Calculated properties

When gaseous Cr(CO)3(OH2) (name: aquatricarbonylchromium) is calculated with ωB97M-V//ωB97X-D3(BJ) (remark: not checked against measurements; a ground state's spin is unsure), the adiabatic IP is 5.59 eV.